Computed values

formula  space group  theory  result
Mn2RuSn  I-4m2  r²SCAN  shortest Mn–Mn distance 2.79 Å; Mn–Ru nearest-neighbor distance 2.79 Å; Mn–Sn nearest-neighbor distance 2.79 Å
CsSi3O6(OH)  P212121  r²SCAN  H–O nearest-neighbor distance 1.06 Å; Si–O nearest-neighbor distance 1.57 Å; Cs–O nearest-neighbor distance 3.02 Å
Pt₁₂TiZn₃  P4/mmm  r²SCAN  Pt–Zn nearest-neighbor distance 2.73 Å; shortest Pt–Pt distance 2.74 Å; Ti–Pt nearest-neighbor distance 2.74 Å
Fe₁₀O₁₁  P1̄  r2SCAN+U  Fe–O nearest-neighbor distance 2.02 Å